{"formula": "LiInHf2O6", "sg": "R3, #146", "case": "under uniaxial strain of +2% in the [0001] direction", "xc": "WC", "energy relative to the unstrained cell [meV/atom]": 2.295, "uniaxial stress, positive in tension [GPa]": 2.986}